tetragonal Ni₉Cr₂Ge (P4/mmm) was studied in r2SCAN meta-GGA, where its total magnetic moment per atom equals 0.45 μB per atom.